According to HSE06, ferroelectric lithium metaniobate in R3c, #161 (+2.4% [112̄0] uniaxial strain) has a theoretical bandgap of 4.79 eV. Experiment gives LiNbO3 (R3c) an optical gap of 3.72 eV (single crystal, undoped). According to LDA, Sc₂In₂Al₃N₇ in R3m, #160 (+3% equibiaxial strain in (0001)) has a theoretical bandgap of 0.88 eV.